Simulation summary

- Sc2Ag2Cu2InGa (P-4m2), 3 + 3 superlattice: HSE volume 17.2 Å³ per atom